Simulation summary

r²SCAN+rVV10 run on EtNH2 adsorbed on fluorinated α-Al2O3(0001), with 15.3 bridging F per nm², coverage 0.73 per nm², intact finished: shortest nonbonded distance from adsorbate N to surface Al = 3.21 Å